DFT results

Q: What does DD-r2SCAN give for the H-H pair (H_i–H_i) in m-HfO2 (net spin 1 μB at charge -1 and 0 μB at charge -2, in a metastable form at charge -1) (remark: one charge is never the lowest (negative U); it has rearranged away from the named sites; the pair isn't bound at some charges; the host also self-traps holes; such values missed their lab check)?
A: The photon energy of vertical emission on hole capture at charge -2, if radiative is 1.61 eV and the vertical absorption energy for exciting a valence band electron to the defect at charge -1 is 5.39 eV.